[LDA] IrCo5Ag2 (Amm2): N(E) within ~0.2 eV of EF = 1.385 states/eV per atom, DOS spin polarization near EF = -68.87 %, highest spin moment of any atom = 1.752 Bohr magnetons
[r2SCAN] ZrTiGe2O8 (I-4), -1.2% biaxial strain in the (001) plane (remark: doubtful): directionally averaged hole effective mass (harmonic mean) = 1.626 m_0
[HSE06] Mn2GeCl6 (C2/m), spins parallel: total magnetic moment per atom = 1.1 μB per atom
[HSE06+D3] C38H52N2Te2 (P-1): computed min. direct gap = 2.234 eV
[sX-LDA] Cr2AlInSe6 (Cm), spins alternating (001) planes: total magnetic moment per atom = 0.0 μB per atom
[LDA] RbMnSe2 (I-4m2): total magnetic moment per atom = 1.0 μB per atom
[PBEsol] AuBiTe (C2/c): computed min. direct gap = 0.512 eV
[PET-OMat-S (machine-learned potential)] PbAg2AlSe4 (I222): heat of formation = -0.4 eV per atom